AlScTe3 (Ama2) was studied in r2SCAN+rVV10, where its mean Bader basin volume (Sc) equals 11.9 Å³, its mean Bader basin volume (Al) equals 8.5 Å³ and its mean Bader basin volume (Te) equals 46.8 Å³.
ZrTiPd (I4mm) was studied in r²SCAN, where its states at the Fermi level equals 0.80 per eV per atom.